DFT results

Task: estimate the MACE-MPA-0 (machine-learned potential) result for NiCo5Ir in Cmcm.
Answer: shear modulus (Hill average) 111.6 GPa, Young's modulus (Hill average) 286.2 GPa, highest zone-centre vibration of the computed cell 221.8 cm⁻¹, energy relative to the I4mm order -31.82 meV/atom, Poisson's ratio (Hill average) 0.283 and longitudinal speed of sound in a polycrystal 5.727 km/s

Task: estimate the SevenNet-0 (machine-learned potential) result for AgCs2Cl in Cmcm.
Answer: shear modulus (Hill average) 8.73 GPa, Young's modulus (Hill average) 22.00 GPa, Poisson's ratio (Hill average) 0.260, longitudinal speed of sound in a polycrystal 2.732 km/s, transverse speed of sound in a polycrystal 1.556 km/s and elastic Debye temperature 142.6 K

Task: estimate the MACE-MPA-0 (machine-learned potential) result for Rh6ZnPt in Cmmm.
Answer: shear modulus (Hill average) 109.6 GPa, Young's modulus (Hill average) 286.2 GPa, Poisson's ratio (Hill average) 0.306, longitudinal speed of sound in a polycrystal 5.540 km/s, transverse speed of sound in a polycrystal 2.928 km/s and elastic Debye temperature 401.9 K

Q: What does DFT-PBEsol give for Pb2SnS3 in P-3m1?
A: The shear modulus (Hill average) is 33.31 GPa, the Young's modulus (Hill average) is 84.29 GPa, the elastic constant C11 is 102.0 GPa, the elastic constant C12 is 30.70 GPa, the elastic constant C13 is 46.59 GPa and the elastic constant C33 is 86.42 GPa.

Task: estimate the MACE-MPA-0 (machine-learned potential) result for Co5Cr in P4/mmm.
Answer: shear modulus (Hill average) 102.2 GPa, Young's modulus (Hill average) 263.9 GPa, energy relative to the Cmmm structure -0.03 meV/atom, Poisson's ratio (Hill average) 0.292, longitudinal speed of sound in a polycrystal 6.262 km/s and transverse speed of sound in a polycrystal 3.396 km/s

Q: What does MACE-MPA-0 (machine-learned potential) give for Lu2Mg2O5 in P63/mmc?
A: The shear modulus (Hill average) is 52.15 GPa, the Young's modulus (Hill average) is 137.1 GPa, the elastic constant C11 is 214.3 GPa, the elastic constant C12 is 126.6 GPa, the elastic constant C13 is 61.87 GPa and the elastic constant C33 is 193.2 GPa.

Q: What does PET-OMAD-S (machine-learned potential) give for HfSc2N3 in P-3m1?
A: The shear modulus (Hill average) is 171.2 GPa, the Young's modulus (Hill average) is 404.9 GPa, the elastic constant C11 is 440.3 GPa, the elastic constant C12 is 95.35 GPa, the elastic constant C13 is 103.5 GPa and the elastic constant C33 is 426.2 GPa.

Task: estimate the PET-OMat-S (machine-learned potential) result for Ni6TiSi in P4/mmm.
Answer: shear modulus (Hill average) 95.28 GPa, Young's modulus (Hill average) 247.3 GPa, elastic constant C11 292.9 GPa, elastic constant C12 154.9 GPa, elastic constant C13 163.6 GPa and elastic constant C33 282.2 GPa

Q: What does PET-OMat-S (machine-learned potential) give for Cu4Ag3Rh in Pmm2?
A: The shear modulus (Hill average) is 34.72 GPa, the Young's modulus (Hill average) is 95.35 GPa, the Poisson's ratio (Hill average) is 0.373, the longitudinal speed of sound in a polycrystal is 4.180 km/s, the transverse speed of sound in a polycrystal is 1.880 km/s and the elastic Debye temperature is 259.6 K.

Q: What does PET-OMat-S (machine-learned potential) give for Ni2CuSn2 in P3m1?
A: The shear modulus (Hill average) is 50.67 GPa, the Young's modulus (Hill average) is 133.1 GPa, the elastic constant C11 is 191.8 GPa, the elastic constant C12 is 104.4 GPa, the elastic constant C13 is 62.66 GPa and the elastic constant C33 is 227.5 GPa.

Task: estimate the PET-OMat-S (machine-learned potential) result for Ru3Ni3GeSi5 in P4mm.
Answer: shear modulus (Hill average) 62.30 GPa, Young's modulus (Hill average) 168.0 GPa, elastic constant C11 218.9 GPa, elastic constant C12 194.2 GPa, elastic constant C13 128.1 GPa and elastic constant C33 320.9 GPa

Q: What does SevenNet-0+D3(BJ) (machine-learned potential) give for Ba2CdSe2F2 in P-4m2?
A: The shear modulus (Hill average) is 19.78 GPa, the Young's modulus (Hill average) is 51.72 GPa, the elastic constant C11 is 81.89 GPa, the elastic constant C12 is 26.70 GPa, the elastic constant C13 is 35.44 GPa and the elastic constant C33 is 50.68 GPa.

Q: What does MACE-MPA-0 (machine-learned potential) give for HgCd3S3Te in P3m1?
A: The shear modulus (Hill average) is 13.38 GPa, the Young's modulus (Hill average) is 36.29 GPa, the elastic constant C11 is 58.98 GPa, the elastic constant C12 is 34.34 GPa, the elastic constant C13 is 29.87 GPa and the elastic constant C33 is 72.02 GPa.

Task: estimate the PET-OMat-S (machine-learned potential) result for SrCoGaO6 in P312.
Answer: shear modulus (Hill average) 29.33 GPa, Young's modulus (Hill average) 78.78 GPa, elastic constant C11 144.4 GPa, elastic constant C12 87.61 GPa, elastic constant C13 58.20 GPa and elastic constant C33 92.29 GPa

Task: estimate the PET-OMat-S (machine-learned potential) result for Cu2Ta in Cmcm.
Answer: shear modulus (Hill average) 52.28 GPa, Young's modulus (Hill average) 141.6 GPa, Poisson's ratio (Hill average) 0.354, longitudinal speed of sound in a polycrystal 4.372 km/s, transverse speed of sound in a polycrystal 2.077 km/s and elastic Debye temperature 288.1 K

Q: What does EAM (force field) give for Co3Pd2 in P4/mmm?
A: The shear modulus (Hill average) is 61.73 GPa, the Young's modulus (Hill average) is 166.9 GPa, the elastic constant C11 is 286.3 GPa, the elastic constant C12 is 114.9 GPa, the elastic constant C13 is 168.3 GPa and the elastic constant C33 is 215.9 GPa.

Task: estimate the PET-OMat-S (machine-learned potential) result for Tl2GeTe in I-42d.
Answer: shear modulus (Hill average) 13.85 GPa, Young's modulus (Hill average) 35.71 GPa, elastic constant C11 38.49 GPa, elastic constant C12 23.27 GPa, elastic constant C13 22.36 GPa and elastic constant C33 41.13 GPa

Q: What does PET-OMat-S (machine-learned potential) give for Pb2BaTl2Te4 in C2/m?
A: The shear modulus (Hill average) is 6.97 GPa, the Young's modulus (Hill average) is 18.37 GPa, the Poisson's ratio (Hill average) is 0.318, the longitudinal speed of sound in a polycrystal is 1.944 km/s, the transverse speed of sound in a polycrystal is 1.004 km/s and the elastic Debye temperature is 98.48 K.

Q: What does MEAM (force field) give for MnFeNi6 in P4/mmm?
A: The shear modulus (Hill average) is 81.32 GPa, the Young's modulus (Hill average) is 212.3 GPa, the elastic constant C11 is 256.1 GPa, the elastic constant C12 is 143.9 GPa, the elastic constant C13 is 142.6 GPa and the elastic constant C33 is 262.9 GPa.

Q: What does EAM (force field) give for Fe4Pt3Ni in C2/m?
A: The shear modulus (Hill average) is 46.72 GPa, the Young's modulus (Hill average) is 129.3 GPa, the Poisson's ratio (Hill average) is 0.383, the longitudinal speed of sound in a polycrystal is 4.108 km/s, the transverse speed of sound in a polycrystal is 1.786 km/s and the elastic Debye temperature is 260.2 K.

Task: estimate the MACE-MPA-0 (machine-learned potential) result for AlCoSc2 in P4/mmm.
Answer: shear modulus (Hill average) 48.20 GPa, Young's modulus (Hill average) 122.5 GPa, elastic constant C11 145.3 GPa, elastic constant C12 60.27 GPa, elastic constant C13 68.70 GPa and elastic constant C33 119.2 GPa

Q: What does PET-MAD-S 1.6 (machine-learned potential) give for HgCd5S3Te3 in Cm?
A: The shear modulus (Hill average) is 13.74 GPa, the Young's modulus (Hill average) is 37.51 GPa, the Poisson's ratio (Hill average) is 0.365, the longitudinal speed of sound in a polycrystal is 3.364 km/s, the transverse speed of sound in a polycrystal is 1.552 km/s and the elastic Debye temperature is 167.3 K.

Task: estimate the MACE-MPA-0 (machine-learned potential) result for Pb2RuLiO6 in R3 (remark: doubtful: it relaxed to a cell whose proportions differ from the given one's by over 8%).
Answer: shear modulus (Hill average) 25.23 GPa, Young's modulus (Hill average) 62.02 GPa, elastic constant C11 121.5 GPa, elastic constant C12 51.83 GPa, elastic constant C13 19.16 GPa and elastic constant C33 27.13 GPa

Q: What does SevenNet-l3i5 (machine-learned potential) give for Pb2LaTaO6 in R-3?
A: The shear modulus (Hill average) is 32.68 GPa, the Young's modulus (Hill average) is 87.36 GPa, the elastic constant C11 is 136.0 GPa, the elastic constant C12 is 83.08 GPa, the elastic constant C13 is 57.00 GPa and the elastic constant C33 is 138.1 GPa.